Computed values

Q: What does r2SCAN+U give for K₃Sc₂MoO₆ (space group C2/m)?
A: The field gradient Vzz (Sc) is 2.98 ×10²¹ V/m², the field gradient's asymmetry (Sc) is 0.01, the quadrupole coupling size (Sc) is 15.9 MHz, the highest NQR line (Sc) is 3.40 MHz, the field gradient Vzz (Mo) is 2.77 ×10²¹ V/m² and the field gradient's asymmetry (Mo) is 0.04.

Q: What does r2SCAN+U give for Cs₄Cu₃F₁₀ (space group C2/m)?
A: The energy above hull is 1 meV/atom and the density is 4.89 g/cm³.

Task: estimate the DFT-r2SCAN result for Y₂MgGa₃ (space group Fmmm).
Answer: unscreened plasma energy of free electrons 3.44 eV, least unscreened plasma energy over polarisations 3.09 eV, lowest plasmon 13.54 eV, sunlight absorbed by an opaque piece 45 %, daylight through a 10 nm film 21 % and width of hyperbolic range 0.00 eV

Q: What does r2SCAN+U shifted to the HSE06 gap give for TlV₄O₁₀ (space group P1̄)?
A: The refractive index at 589 nm (along b) is 1.77, the refractive index at 589 nm (perpendicular to the ab plane) is 2.39 and the refractive index at 589 nm (nearly perpendicular to the bc plane) is 3.00.